Computed values

CaFeGe₂O₆ in C2/c was studied in r2SCAN+U (remark: has imaginary modes), where its frequency of the most unstable phonon mode equals -189 1/cm, its high-frequency edge of the phonon DOS equals 886 1/cm and its maximum ω_LO(Γ) equals 865 1/cm.